{"compound": "orthorhombic Li₂In₃Sn₂Pb", "space_group": "Pmmm", "system": "+0.75% biaxial strain in the (001) plane", "method": "PBE", "remark": "doubtful", "energy relative to the unstrained cell [meV/atom]": 0.544}
{"compound": "cubic PbGe", "space_group": "F-43m", "method": "PBE", "remark": "without LO-TO splitting", "highest zone-center phonon frequency [cm⁻¹]": 176}